DFT results

MgHgZn2Te4 (P3m1); r2SCAN meta-GGA; length of lattice vector a 4.450 Å; c 14.72 Å; density ρ 5.698 g/cm^3; average nearest-neighbor distance ⟨dNN⟩ 2.697 Å
Zr3AuZn2 (#123); DFT (PBEsol); length of lattice vector a 3.235 Å; c 10.50 Å; density ρ 9.085 g/cm^3; average nearest-neighbor distance ⟨dNN⟩ 2.865 Å; average distance from Au to its 14 nearest neighbors 3.115 Å